Relaxed structures from a DFT study of a free-standing (101) film of 6 cation layers cut from tetragonal (P42/nmc) HfO2; indexed on a 3.6 × 3.6 × 5.2 Å cell, with 2 H2O taken up on each face, doped with 2 La for Hf and 1 O vacancy per 45 Å² cell

They can include metastable forms, forms that only their symmetry keeps from distorting, and reference structures, such as a clean host or a free molecule. Many lattices were held, and may come from another functional. Learned potentials proposed many of the starting structures, and made any amorphous part.

A film (8 H, 22 Hf, 2 La and 51 O atoms), relaxed in r2SCAN+rVV10:
83
Lattice="7.1306 0 0 3.5653 6.2695 0 0 0 34.5" pbc="T T F"
H 1.779 1.722 6.977
H 5.015 0.641 7.295
O 5.691 1.156 7.745
O 2.157 2.065 7.789
H 6.958 0.282 8.017
H 9.013 3.475 8.204
O 4.143 6.091 8.514
O 8.895 4.311 8.79
O 5.205 3.666 9.108
O 3.63 0.175 9.236
Hf 1.778 1.193 9.605
Hf 5.168 1.603 9.654
Hf 6.983 4.456 9.685
O 7.193 2.286 9.787
Hf 3.554 4.626 9.894
O 3.276 2.523 10.329
O 5.312 5.651 10.713
O 9.434 6.153 10.713
O 7.564 4.237 11.58
O 5.321 2.224 11.879
O 1.536 1.652 12.036
O 3.586 4.469 12.069
Hf 3.372 2.461 12.546
Hf 8.849 5.591 12.587
Hf 5.128 5.879 12.747
O 3.544 0.33 12.755
Hf 7.03 2.655 12.832
O 6.859 0.478 13.364
O 8.899 3.723 13.648
O 5.801 4.196 13.72
O 3.984 2.276 14.533
O 1.735 0.263 14.877
O 7.117 2.506 14.998
O 8.636 5.965 14.99
Hf 6.901 0.511 15.55
Hf 5.236 3.598 15.599
Hf 8.668 3.917 15.672
Hf 3.458 0.718 15.786
O 3.513 4.646 15.775
O 6.847 4.771 16.339
O 5.325 1.756 16.635
O 2.178 2.218 16.643
O 0.275 0.372 17.538
O 3.556 0.537 17.943
O 5.102 3.95 17.937
O 8.821 4.488 17.878
Hf 1.689 1.64 18.525
Hf 6.884 4.813 18.509
Hf 5.108 1.893 18.699
Hf 3.445 4.966 18.77
O 7.106 2.691 19.01
O 3.31 2.791 19.233
O 5.271 6.019 19.398
O 5.637 0.134 19.679
O 7.033 4.793 20.712
O 1.691 1.82 20.809
O 5.264 2.555 20.836
O 3.66 4.765 20.906
Hf 7.144 2.833 21.469
Hf 5.348 6.086 21.452
Hf 3.395 2.784 21.595
Hf 8.849 5.819 21.645
O 3.596 0.709 21.988
O 7.048 0.755 22.056
O 8.819 3.879 22.274
O 6.657 2.903 23.447
O 5.173 5.516 23.408
O 3.802 2.932 23.58
O 8.935 6.046 23.719
Hf 7.153 0.786 24.131
Hf 5.228 3.846 24.771
La 8.849 3.916 24.885
La 3.609 0.697 25.049
O 1.579 1.659 24.956
O 5.94 1.83 25.529
O 3.852 5.448 25.491
O 6.761 4.715 25.64
O 3.753 2.994 26.238
H 3.288 5.552 26.302
H 5.821 1.377 26.389
O 8.856 5.947 26.797
H 3.918 3.216 27.158
H 8.36 5.558 27.523

A film (8 H, 22 Hf, 2 La and 51 O atoms), relaxed in r2SCAN+rVV10:
83
Lattice="7.1306 0 0 3.5653 6.2695 0 0 0 34.2" pbc="T T F"
H 1.809 1.584 7.004
H 5.052 0.505 7.318
O 5.728 1.018 7.771
O 2.194 1.925 7.813
H 6.996 0.144 8.04
H 1.919 3.335 8.227
O 4.181 5.953 8.538
O 8.931 4.172 8.811
O 5.242 3.528 9.13
O 3.668 0.037 9.262
Hf 1.815 1.055 9.628
Hf 5.205 1.465 9.68
Hf 7.019 4.316 9.707
O 7.23 2.148 9.81
Hf 3.589 4.488 9.917
O 3.312 2.386 10.352
O 5.348 5.512 10.735
O 9.472 6.014 10.737
O 7.602 4.098 11.603
O 5.358 2.088 11.901
O 1.574 1.513 12.056
O 3.622 4.331 12.093
Hf 3.409 2.323 12.57
Hf 8.885 5.449 12.612
O 3.581 0.191 12.779
Hf 5.165 5.741 12.766
Hf 7.069 2.517 12.853
O 6.895 0.34 13.383
O 8.938 3.583 13.675
O 5.837 4.057 13.739
O 4.021 2.137 14.553
O 1.77 0.121 14.894
O 7.155 2.369 15.021
O 8.675 5.822 15.009
Hf 6.937 0.371 15.565
Hf 5.277 3.461 15.615
Hf 8.703 3.777 15.705
Hf 3.493 0.575 15.801
O 3.552 4.503 15.817
O 6.879 4.639 16.36
O 5.358 1.617 16.646
O 2.214 2.068 16.663
O 0.301 0.242 17.552
O 8.853 4.353 17.893
O 3.601 0.399 17.97
O 5.161 3.795 17.967
Hf 1.736 1.478 18.549
Hf 6.924 4.682 18.552
Hf 5.142 1.751 18.703
Hf 3.499 4.823 18.776
O 7.168 2.542 19.071
O 3.338 2.662 19.239
O 5.292 5.879 19.41
O 9.244 6.244 19.676
O 7.01 4.666 20.741
O 5.292 2.381 20.82
O 1.778 1.612 20.861
O 3.738 4.626 20.939
Hf 7.187 2.643 21.421
Hf 5.377 5.915 21.54
Hf 3.461 2.628 21.609
Hf 8.944 5.693 21.634
O 3.719 0.551 22.127
O 7.013 0.647 22.083
O 8.837 3.722 22.145
O 6.862 2.83 23.435
O 5.196 5.543 23.496
O 3.683 2.934 23.566
O 9.195 5.604 23.743
Hf 7.088 0.76 24.266
Hf 8.741 3.627 24.335
O 1.659 1.676 24.675
La 3.642 0.507 24.781
La 5.207 3.785 25.163
O 5.646 1.479 25.447
O 7.4 4.548 25.498
O 4.181 5.958 26.02
O 2.833 3.549 26.105
H 3.474 5.995 26.671
H 2.431 4.115 26.77
H 1.881 0.628 26.973
H 2.663 1.962 26.994
O 2.758 1.006 27.196

A film (8 H, 22 Hf, 2 La and 51 O atoms), relaxed in r2SCAN+rVV10:
83
Lattice="7.1306 0 0 3.5653 6.2695 0 0 0 34.9" pbc="T T F"
H 1.778 1.572 6.985
H 5.018 0.491 7.3
O 5.693 1.007 7.75
O 2.159 1.915 7.796
H 6.959 0.134 8.022
H 9.014 3.324 8.209
O 4.144 5.942 8.519
O 8.896 4.161 8.794
O 5.207 3.517 9.113
O 3.632 0.025 9.241
Hf 1.78 1.044 9.611
Hf 5.17 1.453 9.66
Hf 6.984 4.306 9.689
O 7.195 2.137 9.793
Hf 3.554 4.477 9.898
O 3.278 2.374 10.333
O 5.313 5.501 10.717
O 9.435 6.002 10.718
O 7.566 4.087 11.585
O 5.323 2.076 11.883
O 1.539 1.502 12.039
O 3.586 4.319 12.074
Hf 3.375 2.312 12.551
Hf 8.85 5.438 12.593
Hf 5.13 5.73 12.749
O 3.545 0.18 12.762
Hf 7.033 2.506 12.835
O 6.86 0.329 13.364
O 8.901 3.573 13.658
O 5.801 4.045 13.721
O 3.985 2.128 14.535
O 1.734 0.108 14.878
O 7.118 2.358 15.003
O 8.64 5.813 14.992
Hf 6.901 0.362 15.547
Hf 5.241 3.453 15.599
Hf 8.665 3.768 15.687
Hf 3.459 0.565 15.784
O 3.515 4.493 15.802
O 6.844 4.628 16.344
O 5.32 1.61 16.629
O 2.176 2.057 16.642
O 0.257 0.235 17.536
O 8.816 4.339 17.88
O 3.567 0.388 17.952
O 5.126 3.786 17.955
Hf 1.699 1.474 18.526
Hf 6.888 4.673 18.542
Hf 5.111 1.738 18.688
Hf 3.461 4.815 18.76
O 7.13 2.531 19.054
O 3.304 2.65 19.222
O 5.254 5.876 19.388
O 9.206 6.231 19.668
O 6.961 4.649 20.725
O 1.738 1.608 20.843
O 5.259 2.368 20.812
O 3.706 4.617 20.925
Hf 7.154 2.633 21.415
Hf 5.344 5.911 21.514
Hf 3.419 2.62 21.58
Hf 8.922 5.693 21.638
O 3.685 0.539 22.105
O 6.982 0.639 22.085
O 8.797 3.723 22.14
O 6.859 2.794 23.437
O 3.616 2.883 23.541
O 5.173 5.569 23.471
O 9.179 5.596 23.753
Hf 7.058 0.747 24.304
Hf 8.702 3.628 24.354
La 3.572 0.514 24.761
O 1.585 1.706 24.872
La 5.183 3.768 25.098
O 5.586 1.48 25.433
O 7.335 4.574 25.461
O 4.142 5.877 26.021
O 2.822 3.643 26.086
H 2.904 4.524 26.488
H 0.958 0.23 26.652
H 2.759 2.228 26.975
O 2.89 1.272 27.239
H 3.573 1.268 27.915

A film (8 H, 22 Hf, 2 La and 51 O atoms), relaxed in r2SCAN+rVV10:
83
Lattice="7.1306 0 0 3.5653 6.2695 0 0 0 35.6" pbc="T T F"
H 1.092 1.518 6.987
H 5.03 0.638 7.35
O 1.671 1.815 7.692
O 5.714 1.057 7.881
H 6.879 0.032 8.1
H 8.773 3.217 8.161
O 4.06 5.811 8.568
O 8.784 3.988 8.833
O 3.511 0.029 9.094
O 5.329 3.464 9.407
Hf 1.707 1.016 9.56
Hf 5.079 1.366 9.801
Hf 3.482 4.361 9.92
Hf 7.033 4.452 9.88
O 3.208 2.295 10.263
O 7.129 1.822 10.394
O 9.096 5.733 10.613
O 5.349 5.621 10.837
O 7.5 4.032 11.781
O 5.063 1.508 12.04
O 3.507 4.313 11.95
O 1.717 1.506 12.578
Hf 6.889 2.282 12.698
Hf 8.816 5.471 12.668
Hf 3.441 2.488 12.917
Hf 5.105 5.644 12.906
O 6.848 0.24 13.432
O 5.37 3.668 13.489
O 7.062 6.02 13.511
O 9.273 3.863 13.919
O 4.011 1.973 14.78
O 7.128 2.447 14.767
O 5.064 5.706 15.084
Hf 5.259 3.496 15.625
Hf 3.327 0.289 15.743
O 8.876 5.836 15.655
Hf 7.031 0.617 15.825
Hf 8.7 3.698 15.886
O 1.787 1.697 16.415
O 6.865 4.525 16.426
O 3.535 3.92 16.559
O 5.817 1.948 16.895
O 0.47 0.002 17.698
O 3.591 0.512 17.758
O 8.645 3.741 18.062
Hf 1.697 1.54 18.585
O 5.341 3.874 18.647
Hf 3.36 4.592 18.676
Hf 7.052 4.92 18.817
Hf 5.178 1.767 18.878
O 3.31 2.553 19.408
O 8.955 6.007 19.371
O 7.138 1.96 19.559
O 2.261 0.006 19.859
O 7.571 4.314 20.686
O 3.651 4.781 20.704
O 5.111 1.824 21.052
Hf 8.881 5.848 21.494
O 1.815 1.914 21.715
Hf 6.972 2.612 21.762
Hf 3.516 2.984 21.803
Hf 5.177 6.048 21.823
O 6.928 0.573 22.208
O 5.423 4.025 22.404
O 3.628 0.094 22.489
O 9.358 4.331 22.737
O 3.835 2.549 23.845
O 7.083 2.751 23.882
O 5.178 6.053 23.981
Hf 3.52 0.543 24.513
Hf 5.466 3.938 24.548
O 8.952 6.239 24.672
La 8.973 3.914 24.943
La 7.203 0.85 25.544
O 6.915 4.96 25.487
O 2.531 1.642 26.031
O 3.941 4.599 25.952
O 5.582 2.503 26.128
H 4.843 2.602 26.734
H 4.286 4.975 26.801
H 2.251 1.166 26.856
O 0.929 0.278 27.656
H 0.928 0.283 28.613

A film (8 H, 22 Hf, 2 La and 51 O atoms), relaxed in r2SCAN+rVV10:
83
Lattice="7.1306 0 0 3.5653 6.2695 0 0 0 34.6" pbc="T T F"
H 1.808 1.698 6.99
H 5.043 0.618 7.308
O 5.717 1.134 7.758
O 2.183 2.043 7.802
H 6.984 0.262 8.03
H 9.038 3.453 8.215
O 4.169 6.07 8.528
O 8.92 4.29 8.799
O 5.23 3.645 9.116
O 3.656 0.154 9.249
Hf 1.804 1.172 9.618
Hf 5.194 1.582 9.667
Hf 7.007 4.434 9.695
O 7.219 2.266 9.799
Hf 3.579 4.604 9.906
O 3.301 2.503 10.342
O 5.338 5.627 10.724
O 9.461 6.131 10.726
O 7.591 4.215 11.59
O 5.347 2.205 11.891
O 1.562 1.628 12.043
O 3.611 4.446 12.082
Hf 3.397 2.438 12.558
Hf 8.873 5.565 12.6
O 3.57 0.308 12.76
Hf 7.057 2.633 12.841
Hf 5.155 5.856 12.757
O 6.884 0.456 13.372
O 8.926 3.696 13.66
O 5.829 4.174 13.731
O 4.012 2.249 14.544
O 1.763 0.248 14.882
O 7.145 2.483 15.009
O 8.658 5.938 14.994
Hf 6.925 0.485 15.55
Hf 5.264 3.569 15.607
Hf 8.695 3.891 15.685
Hf 3.483 0.692 15.798
O 3.541 4.623 15.774
O 6.87 4.749 16.347
O 5.358 1.722 16.642
O 2.213 2.199 16.664
O 0.32 0.341 17.537
O 5.121 3.917 17.934
O 8.849 4.491 17.879
O 3.584 0.514 17.961
Hf 1.716 1.589 18.542
Hf 6.905 4.783 18.519
Hf 5.133 1.873 18.7
Hf 3.474 4.948 18.767
O 7.139 2.668 19.005
O 3.326 2.771 19.251
O 5.303 5.968 19.413
O 5.689 0.133 19.685
O 7.079 4.771 20.714
O 1.7 1.758 20.805
O 5.294 2.554 20.828
O 3.671 4.756 20.916
Hf 7.173 2.791 21.47
Hf 5.347 6.033 21.499
Hf 3.412 2.752 21.555
Hf 8.882 5.768 21.633
O 3.629 0.699 22.014
O 7.053 0.736 22.134
O 8.848 3.816 22.234
O 5.357 5.399 23.398
O 3.806 2.949 23.549
O 6.732 2.92 23.468
O 8.942 5.913 23.694
Hf 6.962 0.886 24.246
La 3.514 0.676 24.757
Hf 5.271 3.751 24.817
La 8.896 3.829 24.825
O 1.484 1.606 25.059
O 5.626 1.724 25.419
O 3.807 5.409 25.451
O 6.848 4.665 25.717
O 3.745 3.179 26.318
H 3.724 5.317 26.406
H 4.015 2.464 26.904
H 6.666 5.712 27.098
O 3.172 0.376 27.429
H 2.273 0.667 27.61

A film (8 H, 22 Hf, 2 La and 51 O atoms), relaxed in r2SCAN+rVV10:
83
Lattice="7.1306 0 0 3.5653 6.2695 0 0 0 35" pbc="T T F"
H 1.795 1.57 6.985
H 5.091 0.553 7.301
O 5.769 1.051 7.767
O 2.185 1.925 7.785
H 7.046 0.148 8.029
H 1.946 3.337 8.202
O 4.225 5.96 8.528
O 8.971 4.163 8.802
O 5.303 3.536 9.143
O 3.704 0.051 9.237
Hf 1.86 1.075 9.618
Hf 5.246 1.468 9.679
Hf 7.071 4.341 9.702
O 7.268 2.149 9.887
Hf 3.632 4.487 9.907
O 3.37 2.384 10.332
O 5.381 5.55 10.726
O 9.497 6 10.697
O 7.575 4.169 11.607
O 5.378 1.938 11.988
O 3.683 4.322 12.044
O 1.656 1.518 12.079
Hf 3.451 2.354 12.613
Hf 8.929 5.545 12.603
Hf 7.141 2.513 12.821
Hf 5.235 5.71 12.752
O 3.596 0.199 12.933
O 7.02 0.272 13.393
O 8.945 3.701 13.588
O 5.818 3.971 13.699
O 3.72 2.298 14.65
O 7.37 2.291 14.896
O 8.745 5.846 15.045
O 5.402 6.089 15.134
Hf 6.98 0.396 15.623
Hf 8.887 3.644 15.622
Hf 5.371 3.714 15.651
Hf 3.575 0.614 15.84
O 3.565 4.536 16.012
O 5.4 1.812 16.423
O 7.156 4.413 16.455
O 2.219 2.003 16.833
O 7.077 0.369 17.647
O 3.953 0.303 17.865
O 5.23 3.908 18.005
O 9.048 4.119 18.448
Hf 5.445 1.702 18.477
Hf 7.037 4.727 18.674
Hf 1.99 1.85 18.881
Hf 3.671 5.002 18.884
O 7.163 2.616 19.165
O 5.447 6.104 19.395
O 3.839 2.412 19.563
O 5.988 0.325 19.914
O 7.293 4.797 20.749
O 3.593 4.617 20.926
O 1.814 1.895 21.056
Hf 8.985 5.729 21.636
La 6.926 2.585 21.834
O 4.25 1.008 22.043
Hf 3.363 2.835 22.029
La 5.511 5.974 21.999
O 8.847 4.014 22.743
O 6.887 0.313 22.802
O 5.115 3.713 22.89
O 2.918 2.245 23.936
O 7.196 2.487 24.209
O 5.545 5.943 24.5
O 8.445 5.812 24.722
Hf 6.688 0.493 24.932
Hf 8.762 3.717 24.879
Hf 5.329 3.812 24.926
O 3.495 4.596 25.267
Hf 3.383 0.862 25.43
O 5.135 1.898 25.575
O 6.991 4.06 26.136
O 2.16 2.348 26.372
O 7.335 0.733 26.842
H 1.394 1.887 26.805
H 6.999 4.832 26.779
O 3.39 0.048 27.284
H 6.651 1.066 27.432
H 2.821 0.291 28.015

A film (8 H, 22 Hf, 2 La and 51 O atoms), relaxed in r2SCAN+rVV10:
83
Lattice="7.1306 0 0 3.5653 6.2695 0 0 0 34.8" pbc="T T F"
H 1.773 1.551 6.979
H 5.066 0.541 7.305
O 5.745 1.037 7.771
O 2.158 1.907 7.781
H 7.023 0.129 8.031
H 1.922 3.322 8.2
O 4.201 5.942 8.53
O 8.949 4.145 8.804
O 3.682 0.033 9.239
O 5.283 3.52 9.152
Hf 1.839 1.061 9.614
Hf 5.224 1.45 9.683
Hf 7.051 4.325 9.709
O 7.247 2.131 9.894
Hf 3.61 4.469 9.911
O 3.35 2.365 10.337
O 5.356 5.54 10.728
O 9.473 5.982 10.699
O 7.548 4.157 11.616
O 5.357 1.911 12.002
O 3.66 4.304 12.046
O 1.637 1.508 12.092
Hf 3.431 2.339 12.626
Hf 8.912 5.539 12.609
Hf 7.119 2.499 12.832
Hf 5.216 5.694 12.753
O 3.575 0.182 12.941
O 7.007 0.254 13.405
O 8.919 3.695 13.595
O 5.786 3.954 13.705
O 3.677 2.277 14.665
O 7.336 2.284 14.906
O 8.735 5.85 15.059
O 5.388 6.069 15.15
Hf 6.972 0.383 15.648
Hf 8.878 3.631 15.625
Hf 5.37 3.716 15.667
Hf 3.556 0.6 15.855
O 3.55 4.516 16.012
O 5.378 1.811 16.449
O 7.157 4.42 16.46
O 2.16 1.981 16.843
O 7.049 0.328 17.67
O 3.907 0.31 17.89
O 5.247 3.956 17.997
O 9.007 4.111 18.444
Hf 5.432 1.691 18.489
Hf 7.028 4.741 18.69
Hf 1.958 1.875 18.889
Hf 3.643 4.945 18.927
O 7.124 2.617 19.227
O 3.802 2.501 19.438
O 5.402 6.122 19.46
O 5.936 0.282 19.911
O 7.314 4.828 20.778
O 3.548 4.606 20.987
O 1.843 1.99 21.115
Hf 8.993 5.772 21.684
La 6.904 2.636 21.877
La 5.521 6.024 21.926
O 4.313 1.126 21.998
Hf 3.36 2.878 22.208
O 6.959 0.397 22.735
O 5.123 3.835 22.949
O 8.78 4.078 22.873
O 3 2.303 24.083
O 7.006 2.533 24.359
O 5.383 6.12 24.538
O 8.612 6.173 24.655
Hf 6.974 0.493 24.905
Hf 5.364 3.917 24.991
Hf 8.739 3.858 24.955
O 3.458 4.67 25.367
Hf 3.394 0.731 25.617
O 7.017 4.628 25.849
O 4.818 2.313 26.147
O 1.92 2.282 26.281
H 5.5 1.908 26.741
O 6.86 0.877 26.907
H 1.367 2.026 27.033
H 6.724 0.214 27.587
O 3.336 0.403 27.566
H 6.97 5.749 27.821

A film (8 H, 22 Hf, 2 La and 51 O atoms), relaxed in r2SCAN+rVV10:
83
Lattice="7.1306 0 0 3.5653 6.2695 0 0 0 34.7" pbc="T T F"
H 1.744 1.565 6.981
H 5.044 0.547 7.304
O 5.725 1.042 7.769
O 2.141 1.916 7.78
H 6.999 0.138 8.03
H 1.902 3.331 8.201
O 4.179 5.95 8.528
O 8.927 4.156 8.801
O 5.258 3.528 9.148
O 3.66 0.042 9.239
Hf 1.816 1.066 9.612
Hf 5.202 1.46 9.681
Hf 7.027 4.331 9.704
O 7.225 2.14 9.88
Hf 3.587 4.48 9.909
O 3.323 2.377 10.333
O 5.336 5.542 10.728
O 9.453 5.993 10.702
O 7.539 4.155 11.607
O 5.336 1.942 11.982
O 1.609 1.511 12.083
O 3.635 4.315 12.05
Hf 3.408 2.344 12.611
Hf 8.885 5.529 12.607
Hf 7.095 2.506 12.828
Hf 5.186 5.707 12.754
O 3.554 0.189 12.922
O 6.969 0.272 13.399
O 8.899 3.687 13.6
O 5.778 3.972 13.697
O 3.696 2.278 14.643
O 7.306 2.295 14.91
O 8.7 5.839 15.05
O 5.357 6.098 15.123
Hf 6.937 0.385 15.628
Hf 8.837 3.644 15.634
Hf 5.33 3.692 15.644
Hf 3.528 0.608 15.839
O 3.529 4.522 15.978
O 5.352 1.798 16.433
O 7.103 4.429 16.457
O 2.163 1.992 16.825
O 6.988 0.323 17.657
O 3.874 0.324 17.886
O 5.179 3.893 18.023
O 9.022 4.111 18.415
Hf 5.419 1.68 18.484
Hf 7.005 4.718 18.664
Hf 2.001 1.831 18.883
Hf 3.624 4.986 18.917
O 7.148 2.607 19.115
O 5.395 6.089 19.4
O 3.832 2.387 19.615
O 5.939 0.35 19.978
O 7.298 4.802 20.725
O 3.523 4.591 20.942
O 1.755 1.893 21.026
La 6.845 2.624 21.696
Hf 8.977 5.73 21.73
La 5.417 5.961 21.953
O 4.106 0.899 22.135
Hf 3.301 2.77 22.078
O 6.901 0.472 22.719
O 8.851 3.956 22.742
O 4.984 3.714 22.901
O 2.814 2.092 23.992
O 7.055 2.69 24.053
O 8.851 5.801 24.537
O 5.217 5.971 24.521
Hf 6.926 0.814 24.927
Hf 8.729 3.7 24.851
Hf 5.376 3.776 24.92
Hf 3.567 0.481 25.243
O 5.158 1.847 25.513
O 7.013 4.627 25.713
O 3.472 3.995 25.777
O 8.201 2.111 26.146
H 3.414 4.868 26.384
H 1.717 1.756 26.792
O 10.389 6.169 26.804
O 3.112 0.823 27.145
H 0.255 0.21 27.517
H 3.791 1.185 27.719

A film (8 H, 22 Hf, 2 La and 51 O atoms), relaxed in r2SCAN+rVV10:
83
Lattice="7.1306 0 0 3.5653 6.2695 0 0 0 34.3" pbc="T T F"
H 1.535 1.651 6.987
H 5.012 0.719 7.214
O 5.682 1.188 7.72
O 1.97 2.028 7.753
H 6.951 0.27 7.976
H 8.922 3.415 8.143
O 4.118 6.088 8.49
O 8.847 4.248 8.75
O 5.245 3.639 9.091
O 3.581 0.176 9.175
Hf 1.758 1.195 9.617
Hf 5.142 1.562 9.634
Hf 6.975 4.483 9.672
Hf 3.526 4.587 9.833
O 7.154 2.251 10.045
O 3.306 2.494 10.245
O 9.355 6.053 10.605
O 5.26 5.659 10.661
O 7.389 4.372 11.606
O 3.538 4.412 11.948
O 1.682 1.609 12.029
O 5.239 1.83 11.956
Hf 3.414 2.486 12.606
Hf 8.878 5.685 12.573
Hf 7.045 2.566 12.659
Hf 5.204 5.736 12.705
O 3.511 0.247 13.181
O 7.031 0.361 13.272
O 8.83 3.767 13.5
O 5.572 3.909 13.51
O 3.678 2.401 14.64
O 7.041 2.386 14.746
O 5.28 5.933 14.983
O 8.861 5.979 14.953
Hf 8.852 3.67 15.508
Hf 3.507 0.526 15.578
Hf 7.072 0.517 15.609
Hf 5.318 3.671 15.572
O 3.471 4.541 16.088
O 7.138 4.577 16.119
O 1.803 1.779 16.302
O 5.304 1.768 16.535
O 7.294 0.346 17.739
O 3.352 0.365 17.732
O 8.886 3.768 17.823
O 5.295 4.224 17.762
Hf 1.764 1.724 18.396
Hf 7.128 4.679 18.447
Hf 3.48 4.673 18.484
Hf 5.302 1.476 18.576
O 7.033 2.583 18.895
O 3.609 2.599 18.965
O 8.856 5.788 19.252
O 1.775 1.226 20.434
O 6.614 4.876 20.367
O 3.798 4.954 20.48
O 5.362 1.569 20.642
Hf 9.089 5.9 21.415
La 7.159 2.757 21.48
La 3.525 2.605 21.595
Hf 5.355 5.836 21.828
O 8.954 4.109 22.295
O 3.75 0.188 22.357
O 7.085 0.456 22.368
O 5.263 3.915 22.579
O 2.996 2.251 23.803
O 7.269 2.714 23.771
O 5.301 6.053 24.067
O 9.183 5.803 24.337
Hf 5.53 3.833 24.608
Hf 8.939 3.752 24.561
Hf 3.782 0.493 24.703
Hf 7.141 0.885 24.755
O 5.325 1.883 25.108
O 7.147 4.721 25.298
O 3.698 4.045 25.587
O 8.345 2.285 25.936
H 3.66 4.882 26.181
H 1.957 1.83 26.418
O 0.023 0.02 26.601
O 3.247 0.877 26.612
H 3.891 1.383 27.115
H 0.569 0.358 27.313

A film (8 H, 22 Hf, 2 La and 51 O atoms), relaxed in r2SCAN+rVV10:
83
Lattice="7.1306 0 0 3.5653 6.2695 0 0 0 34.5" pbc="T T F"
H 1.822 1.533 6.984
H 5.084 0.47 7.283
O 5.758 0.979 7.743
O 2.206 1.879 7.791
H 7.025 0.099 8.017
H 1.941 3.288 8.204
O 4.207 5.909 8.518
O 8.957 4.125 8.791
O 5.273 3.481 9.11
O 7.259 6.263 9.237
Hf 1.842 1.012 9.613
Hf 5.229 1.419 9.652
Hf 7.047 4.276 9.688
O 7.255 2.102 9.815
Hf 3.617 4.439 9.894
O 3.343 2.339 10.328
O 5.375 5.471 10.711
O 9.494 5.963 10.708
O 7.603 4.075 11.589
O 5.374 1.988 11.885
O 1.616 1.463 12.048
O 3.649 4.281 12.062
Hf 3.443 2.278 12.565
Hf 8.92 5.433 12.589
Hf 5.194 5.676 12.749
O 3.602 0.14 12.844
Hf 7.082 2.461 12.819
O 6.951 0.284 13.376
O 8.957 3.549 13.613
O 5.836 3.975 13.705
O 4.032 2.145 14.551
O 5.333 6.19 14.909
O 7.145 2.305 14.974
O 8.778 5.802 14.995
Hf 7.006 0.34 15.602
Hf 5.32 3.45 15.635
Hf 8.747 3.703 15.609
Hf 3.503 0.498 15.763
O 3.546 4.456 16.001
O 7.009 4.586 16.269
O 2.181 1.948 16.45
O 5.356 1.554 16.642
O 0.42 0.23 17.686
O 3.326 0.338 17.917
O 5.26 3.929 17.939
O 8.858 3.856 17.893
Hf 1.751 1.714 18.475
Hf 7.097 4.662 18.543
Hf 3.473 4.707 18.593
Hf 5.196 1.639 18.701
O 7.058 2.518 18.995
O 3.492 2.637 19.143
O 8.915 5.887 19.3
O 6.688 4.884 20.483
O 1.768 1.203 20.552
O 3.811 4.953 20.563
O 5.312 1.626 20.756
Hf 9.032 5.918 21.46
La 7.156 2.739 21.601
La 3.485 2.627 21.734
Hf 5.332 5.849 21.933
O 7.032 0.444 22.444
O 8.933 4.153 22.404
O 3.735 0.214 22.48
O 5.262 3.919 22.674
O 2.985 2.287 23.949
O 7.276 2.72 23.89
O 5.267 6.075 24.142
O 9.169 5.813 24.492
Hf 8.917 3.777 24.694
Hf 5.506 3.85 24.705
Hf 3.774 0.522 24.807
Hf 7.128 0.895 24.889
O 5.311 1.906 25.182
O 7.112 4.74 25.419
O 3.696 4.078 25.711
O 8.325 2.326 26.084
H 3.653 4.872 26.337
H 1.917 1.855 26.574
O 7.129 0.063 26.74
O 3.199 0.834 26.707
H 3.101 0.062 27.268
H 7.433 0.536 27.516

A film (8 H, 22 Hf, 2 La and 51 O atoms), relaxed in r2SCAN+rVV10:
83
Lattice="7.1306 0 0 3.5653 6.2695 0 0 0 34.6" pbc="T T F"
H 1.851 1.611 6.976
H 5.132 0.668 7.305
O 5.8 1.162 7.789
O 2.182 1.998 7.788
H 7.084 0.233 8.048
H 1.954 3.419 8.194
O 4.262 6.036 8.534
O 8.989 4.233 8.805
O 3.713 0.145 9.24
O 5.335 3.632 9.184
Hf 1.877 1.165 9.627
Hf 5.254 1.567 9.695
Hf 7.1 4.444 9.715
Hf 3.652 4.573 9.927
O 7.291 2.229 9.977
O 3.379 2.463 10.389
O 9.518 6.091 10.614
O 5.383 5.689 10.794
O 7.608 4.288 11.605
O 5.368 1.872 12.028
O 3.604 4.444 12.035
O 1.707 1.644 12.284
Hf 8.942 5.71 12.523
Hf 3.514 2.499 12.73
Hf 7.14 2.672 12.855
Hf 5.185 5.846 12.867
O 3.653 0.272 13.215
O 5.646 3.965 13.478
O 6.899 0.328 13.599
O 8.886 3.972 13.691
O 3.486 2.41 14.824
O 7.324 2.438 14.933
O 5.392 6.16 15.013
Hf 8.96 3.613 15.738
La 5.412 3.757 15.75
Hf 3.495 0.62 15.94
Hf 7.271 0.604 15.909
O 7.501 4.953 15.904
O 3.334 4.891 15.969
O 5.384 1.334 16.4
O 1.841 1.758 16.804
O 0.189 0.246 18.031
O 3.455 0.235 18.016
O 8.91 4.1 18.036
O 5.382 3.935 18.231
Hf 1.853 1.429 18.917
La 5.385 1.532 18.885
Hf 3.524 4.661 19.058
Hf 7.161 4.664 19.136
O 3.404 2.607 19.543
O 7.42 2.547 19.61
O 5.426 5.94 19.892
O 8.857 5.69 20.011
O 6.793 4.372 21.143
O 3.721 4.599 21.102
O 1.957 1.621 21.415
O 5.389 1.788 21.455
Hf 7.337 2.556 21.901
Hf 5.438 5.76 21.998
Hf 3.613 2.705 22.05
Hf 9.099 5.853 22.059
O 7.242 0.48 22.63
O 8.949 3.901 22.623
O 3.707 0.122 22.732
O 5.005 3.979 23.082
O 7.217 2.7 23.943
O 3.11 2.254 24
O 9.218 5.803 24.376
O 5.334 6.075 24.605
Hf 8.967 3.727 24.784
Hf 3.791 0.48 24.977
Hf 7.171 0.877 24.999
Hf 5.513 3.85 24.98
O 5.339 1.871 25.426
O 7.259 4.69 25.543
O 3.637 4.05 25.898
O 8.359 2.245 26.131
H 3.55 4.899 26.482
H 1.973 1.78 26.629
O 6.94 0.024 26.853
O 3.221 0.888 26.885
H 3.88 1.377 27.386
H 0.241 0.395 27.624
